Calculated properties

According to r2SCAN on r2SCAN+rVV10 geometries, an F atom (bonded to C; one of 6 alike) of intact adsorbed hexafluoroacetylacetone (enol) on bare Si0.5Ge0.5(100), with buckled dimers (p(2×2)) (coverage 0.82 per nm²) (remark: one random arrangement of the alloy) has a Bader charge of F (ground state) of -0.67 e, a Bader charge of F (with the core hole, counting its charge) of 0.07 e, an adsorbate's gain of Bader electrons with the core hole (which overstates the charge transfer) of 0.18 and a range of the initial-state F 1s shifts over the like atoms (highest less lowest) of 0.33 eV.

At the r2SCAN-D4/SMD//B3LYP-D4 with 12 explicit outer waters level, NH3 binding to [Cr(H2O)6]³⁺ in water (giving [Cr(NH3)(H2O)5]³⁺ + H2O) (remark: the same calculation in ωB97M-V/SMD missed its lab check; the method's mean absolute error on like measurements is 1.9 log units) shows a log10 of the binding constant at 25 °C of 5.7.